First-principles data

r2SCAN+rVV10//rev-vdW-DF2 predicts that SiH3SiH2 on Si-terminated CoSi2(111) with a preadsorbed PF3 density of 1.8 × 10¹⁴ cm⁻² (in-plane cell area 1.12 nm²) (remark: the same calculation in rev-vdW-DF2 missed its lab check on clean surfaces; an adsorbed state may be short-lived) has a formation energy (against SiH4(g) and H2(g)) of -1.09 eV.

HSE06 (relaxed in HSE06) predicts that the chlorine-on-oxygen substitutional defect in InGaZnO4 (amorphous) (threefold O site in the pristine host with Ga at 1.83 Å and Zn at 1.93 and 1.96 Å, EF = EC, ½Cl2 and ½O2 as references) (remark: a learned potential made the glass; not checked against measurements; one site in one model; includes a lasting rearrangement of the glass) has a formation energy (charge +1) of 0.23 eV.

rev-vdW-DF2 predicts that the Ru–cyclo[CH2CHCHCHCHCH] fragment on the Ru(10-15) surface carrying 11.8 preadsorbed O atoms per nm² (in-plane cell area 1.35 nm²) (remark: this method missed its lab check on clean surfaces; the layer rearranges into a higher form than its reference, and a lower one may exist; the search may have missed a lower arrangement of the layer) has a formation energy (against Ru(s), CH4(g) and H2(g)) of 5.67 eV.

RPBE//rev-vdW-DF2 predicts that COOH adsorbed on PF3-precovered Rh(111) with 3.0 PF3 per nm² (in-plane cell area 1.01 nm²) (remark: the same calculation in rev-vdW-DF2 missed its lab check on clean surfaces) has a formation energy (against H2O(g), CH4(g) and H2(g)) of 2.04 eV and a change in adsorption energy from the clean surface (positive if weaker) of 0.03 eV.

hybrid DFT (HSE06) gives N interstitial near the amorphous Al2O3/amorphous InGaZn4O7 interface (1.7 Å into the amorphous InGaZn4O7 from interface 1, bonded to 1 Al + 2 O at charge +3, bonded to 1 O + 3 Zn at charge -1, Fermi level at the VBM of amorphous InGaZn4O7, against N2 molecules) (remark: one site in one model; not checked against measurements) a formation energy (charge 0) of 4.00 eV and a formation energy (charge -1) of 6.73 eV.

hybrid DFT (HSE06) predicts that an interstitial O atom close to the interface between SiO2 and 4H-SiC(11-20) (7.4 Å into the 4H-SiC from interface 2, bonded to 1 C + 2 Si at charge +2, bonded to 4 Si at charge -2, Fermi level at the VBM of 4H-SiC, against O2 molecules) (remark: one site in one model; its depth differs with its charge; not checked against measurements) has a formation energy (charge -2) of 6.16 eV.

DFT (r2SCAN) predicts that interstitial H near the HfO2/GaAs(001) interface, the GaAs being Ga-terminated (5.4 Å into the GaAs from interface 2, the lower cation-terminated (001) face of GaAs against HfO2, bonded to 1 As + 1 Ga at charge +1, bonded to 1 Ga at charge -1, Fermi level at the VBM of GaAs, against H2 molecules) (remark: one site in one model; not checked against measurements) has a formation energy (charge +1) of 0.94 eV and a formation energy (charge 0) of 1.84 eV.

HISS gives a Ge monovacancy in the vicinity of the Si0.5Ge0.5(001)/SiO2 interface with Si0.5Ge0.5 epitaxially strained to Si (9.1 Å into Si0.5Ge0.5 from interface 2, 2 Ge/2 Si-bonded site, EF at VBM(Si0.5Ge0.5), Ge reservoir) (remark: one site in one model; not converged with the cell's size; not checked against measurements) a formation energy (charge -1) of 4.45 eV.

DFT (r2SCAN) gives a Si vacancy near the interface of HfO2/SiO2 on Si(001) (3.0 Å into the Si from interface 1, the upper (001) face of Si against SiO2, at a site bonded to 4 Si, Fermi level at the VBM of Si, against Si) (remark: one site in one model; a nearby site is lower; a lower state of another sort isn't counted; not checked against measurements) a formation energy (charge 0) of 4.09 eV and a formation energy (charge -1) of 4.44 eV.

RPBE//rev-vdW-DF2 gives Al(iPr-amd)(CH3) adsorbed on Al-terminated Ni2Al3(10-11) (iPr-amd: N,N'-diisopropylacetamidinate) (remark: the same calculation in rev-vdW-DF2 missed its lab check) a formation energy (against Al(s), CH4(g), NH3(g) and H2(g)) of 8.05 eV.

r2SCAN+rVV10//rev-vdW-DF2 gives CCHCHCCHC on the Al/Ru-terminated (110) surface of RuAl (remark: the same calculation in rev-vdW-DF2 missed its lab check; the slab's lower magnetic state isn't used) a formation energy (against CH4(g) and H2(g)) of 7.19 eV.

DD-PBE0 predicts that the Cl_O defect in a-In-Ga-Zn-O with a cation ratio of In:Ga:Zn = 4:2:3 (site: O, original coordination: 3 In (2.05, 2.10, 2.11 Å), Fermi level: CBM, reference states: ½Cl2 and ½O2) (remark: a learned potential made the glass; not checked against measurements; one site in one model; includes a lasting rearrangement of the glass) has a formation energy (charge +1) of 1.76 eV.

rev-vdW-DF2 predicts that SiHI2 adsorbed on Si-terminated TaSi2(10-12) precovered with 7.9 CH3 per nm² (1.53 nm² cell) (remark: this method missed its lab check on clean surfaces; the surface itself rearranges; the layer has a lower arrangement that the search missed) has a formation energy (against HI(g), SiH4(g) and H2(g)) of -2.08 eV.

rev-vdW-DF2 predicts that adsorbed CCN on Pt(111) (remark: this method missed its lab check) has a formation energy (against CH4(g), NH3(g) and H2(g)) of 3.83 eV.

optB88-vdW//rev-vdW-DF2 predicts that CH2 adsorbed on Al/Cu-terminated θ-CuAl2(101) (remark: the same calculation in rev-vdW-DF2 missed its lab check) has a formation energy (against CH4(g) and H2(g)) of 1.06 eV.

HISS predicts that interstitial O near the interface of Al2O3 on Si(001) (0.6 Å into the Si from interface 2, the lower (001) face of Si against Al2O3, bonded to 2 Si at charge 0, bonded to 2 Al at charge -2, Fermi level at the VBM of Si, against O2 molecules) (remark: one site in one model; its depth differs with its charge; not checked against measurements) has a formation energy (charge -1) of -1.49 eV.